Simulation summary

We ran LDA on a nanosheet of As1 B1 (P6$_3$/mmc, #194) (1 ML) and found that its ionization potential is 5.16 eV.